compound, symmetry, case, functional, remark, lattice thermal conductivity at 300 K (free paths limited by boundaries to 20 nm) [W/(m K)], lattice thermal conductivity at 300 K (free paths limited by boundaries to 100 nm) [W/(m K)], lattice thermal conductivity at 300 K (free paths limited by boundaries to 1000 nm) [W/(m K)]
GaInZnO4, "R3m, no. 160", "yttrium on the zinc site (YZn), ordered cell, q = +1, no phonon-electron scattering, n_def = 1e20 cm⁻³, isotropic average", HSE06 (partly with r2SCAN force constants) + T-matrix and Boltzmann transport, "the same calculation in r2SCAN missed its lab check on dopants that give free carriers; the defect's scattering is probably a little low; the real, disordered material conducts heat much less well", 5.33, 9.04, 14.8